First-principles data

[HSE06 hybrid DFT] In dangling-bond defect (two In–As back bonds, one In–O) in the interfacial region of Al2O3 on In-terminated InAs(001), 0.7 Å into the InAs from interface 2, the lower cation-terminated (001) face of InAs against Al2O3, total charge +1, reaction: In-H → bare In + H in a nearby bond (remark: one path at one site in one model; may include a change elsewhere in the stack; not checked against measurements): energy of the transition state relative to the neutral passivated site alone and a hole at the valence edge of InAs = 0.68 eV